According to LAK, cinnabar-type mercuric telluride has a strong optical absorption onset E_onset at 10 μm⁻¹ of 2.160 eV, a reflectance (589 nm) of 39.03 %, a refractive index at 589 nm of 4.306, an extinction coefficient at 589 nm of 0.313, a refractive index at 193 nm of 0.996 and an extinction coefficient at 193 nm of 1.468. Experiment gives HgTe (F-43m) a refractive index of 3.7.
At the TASK level, C3 Lu1 N6 Sc1 (Cm) shows a strong optical absorption onset E_onset at 10 μm⁻¹ of 4.086 eV, a reflectance (589 nm) of 14.24 %, a refractive index at 589 nm of 2.212, an extinction coefficient at 589 nm of 0.000, a refractive index at 193 nm of 2.047 and an extinction coefficient at 193 nm of 1.023.
At the r2SCAN level, ZrSnSi2O8 (I-4) (+1.5% biaxial strain in the (001) plane) shows a strong optical absorption onset E_onset at 10 μm⁻¹ of 4.253 eV, a reflectance (589 nm) of 12.09 %, a refractive index at 589 nm of 2.066, an extinction coefficient at 589 nm of 0.000, a refractive index at 193 nm of 2.293 and an extinction coefficient at 193 nm of 0.461.
At the B3PW91 level, Ca2 O8 Si3 (C2/m) ((001)-plane biaxial strain: +1%, cell clamped out of plane) shows a strong optical absorption onset E_onset at 10 μm⁻¹ of 8.000 eV, a reflectance (589 nm) of 6.702 %, a refractive index at 589 nm of 1.699, an extinction coefficient at 589 nm of 0.000, a refractive index at 193 nm of 1.869 and an extinction coefficient at 193 nm of 0.000.